{"formula": "[Pd(H2O)4]2+ cation in aqueous media", "case": "square planar, singlet", "xc": "ωB97M-V/SMD//B3LYP-D4 with no outer waters", "q_IAO(Pd) [e]": 1.11, "mean q_IAO per H₂O ligand [e]": 0.22, "IAO partial charge of the most positively charged hydrogen atom [e]": 0.457}
{"formula": "[PdCl4]²⁻ in aqueous solution", "case": "square planar, singlet", "xc": "ωB97M-V/SMD//B3LYP-D4 with no outer waters", "q_IAO(Pd) [e]": 0.66, "⟨q_IAO⟩ of the Cl ligands [e]": -0.66}
{"formula": "[Pd(OH)4]²⁻ in aqueous solution", "case": "square planar, singlet", "xc": "ωB97M-V/SMD//B3LYP-D4 with no outer waters", "q_IAO(Pd) [e]": 0.90, "IAO group charge averaged over the hydroxide ligands [e]": -0.73, "IAO partial charge of the most positively charged hydrogen atom [e]": 0.361}
{"formula": "[Pd(NH2OH)2(H2O)2]2+ cation in aqueous media", "case": "square planar, singlet, ligand bound by 2 amine N, protonated at O on N ×2; ligand, in any protonation state: hydroxylamine", "xc": "ωB97M-V/SMD//B3LYP-D4 with no outer waters", "q_IAO(Pd) [e]": 0.95, "IAO ligand charge q(NH2OH), mean per ligand [e]": 0.35, "mean q_IAO per H₂O ligand [e]": 0.18, "IAO partial charge of the most positively charged hydrogen atom [e]": 0.450}